Simulation summary

triclinic Sb$_{2}$O(SO$_{4}$)(TeO$_{3}$) (P$\bar{1}$, no. 2) by DFT-r2SCAN => C44 24.7 GPa, C55 14.4 GPa, C66 31.8 GPa, C14 6.0 GPa, C15 -5.1 GPa, C16 2.4 GPa
hexagonal titanium manganese germanide (Ti$_{2}$Mn$_{3}$Ge) (P6$_{3}$/mmc, no. 194) by DFT-r2SCAN => saturation magnetic polarisation J$_{s}$ 0.14 T, spin polarisation at the Fermi level 29 %